We ran r²SCAN+rVV10 on a free-standing (001) film of 6 cation layers cut from polar orthorhombic (Pca21) HfO2 (polar axis c, with 1 × (O replaced by 2 Cl) on each face per 26 Å² cell, faces named by its polarization as cut) (remark: not checked against measurements; the film left that phase as it relaxed, and what it became depends on the search) and found that its excess energy per surface area (mean of both faces, relative to the crystal and free HCl and H2O at 0 K) is 1.330 J/m², its energy relative to the bulk monoclinic (P21/c) phase and free HCl and H2O at 0 K is 407.2 meV per cation and its vacuum level at the polarization's positive face minus that at its negative face is -0.11 eV.
When an unsupported (011) nanosheet comprising 3 cationic layers of orthorhombic Pbcn-ZrO2 (indexed on a 5.0 × 5.6 × 5.2 Å cell, bare) is calculated with HSE06 on r²SCAN+rVV10 geometries (remark: not checked against measurements; the Pbcn crystal isn't quite a minimum; the film left that phase as it relaxed, and what it became depends on the search), the excess energy per surface area (mean of both faces, relative to the crystal) is 1.289 J/m², the energy relative to the bulk monoclinic (P21/c) phase is 1142.7 meV per cation and the magnitude of the difference between its faces' vacuum levels is 0.00 eV.
When a polar o-phase (Pca21) Hf0.5Zr0.5O2 (011) film with 8 layers of metal ions and vacuum on both sides (polar axis c, Hf and Zr in alternate planes, with 3 × (O replaced by 2 F) on each face per 37 Å² cell) is calculated with one-shot HSE06 on r²SCAN+rVV10 orbitals and geometries (remark: not checked against measurements; includes the effect of the field from its faces' net charge), the excess energy per surface area (mean of both faces, relative to the crystal and free HF and H2O at 0 K) is -0.705 J/m² and the energy relative to the bulk monoclinic (P21/c) phase and free HF and H2O at 0 K is -139.9 meV per cation.